{"formula": "gaseous Ru(NH2)Cl3", "xc": "PBE0-D3(BJ)//ωB97X-D3(BJ)", "singlet–triplet splitting E(T) − E(S) [kJ/mol]": 16.9}
{"formula": "gaseous RuO(OOH)F3", "xc": "ωB97M-V//ωB97X-D3(BJ)", "singlet–triplet splitting E(T) − E(S) [kJ/mol]": 19.4}
{"formula": "gaseous PtCp(OH)3", "xc": "ωB97M-V//ωB97X-D3(BJ)", "singlet–triplet splitting E(T) − E(S) [kJ/mol]": 43.9}
{"formula": "gaseous Ni(Me-amd)(HCOO)", "case": "Me-amd: N,N'-dimethylacetamidinate", "xc": "r2SCAN-D4//ωB97X-D3(BJ)", "remark": "spin-contaminated", "singlet–triplet splitting E(T) − E(S) [kJ/mol]": 17.3}